DFT results

Formula & System & Theory & Remark & IR intensity per cell from the dynamic dipole normal to the surface [km/mol] \\
\hline
(101)-oriented alpha-cristobalite SiO$_{2}$ with 4.9 Q3 Si-OH surface sites per nm² & band of the bend of CH bonded to two C and Hf (mixed with the C-C stretch of CH bonded to two C and Hf; the 3rd highest in wavenumber of 5 such; 2 modes per cell) at the reacting site after the step O-H* + Hf(MeCp)2Me(OMe) → O-Hf(MeCp)2(OMe)* + CH4, 1.6 nm² cell & r²SCAN+rVV10 & not checked against measurements; the product may have lower forms & 3.4 \\
Si(001)-2×1 with adsorbed H on all spectator sites & band of the umbrella of SiH3 bonded to Ge (2 modes per cell) at the reacting site after the step Si2H6(g) → SiH3* + SiH3* (at neighbouring atoms of two dimers in one row (bare Ge and bare Ge)), 2.4 nm² cell & r²SCAN+rVV10 & not checked against measurements; this method's intensities are noisy on Si and Ge, and weak ones by twofold or more; the product may have lower forms & 220 \\